Computed values

| Crystal | Case | Functional | Remark | E − E(N on surface) [eV] |
|---|---|---|---|---|
| interstitial nitrogen just below the scandium-terminated (010) surface of ScSi | axes c < a < b, the most weakly bound atom of an adsorbed layer of 10.3 N atoms/nm² (6 per cell), with the others left on the surface, most stable site up to 2.15 Å deep | r2SCAN+rVV10 on rescaled rev-vdW-DF2 geometries | the same calculation in rev-vdW-DF2 missed its lab check on pure metals | 0.23 |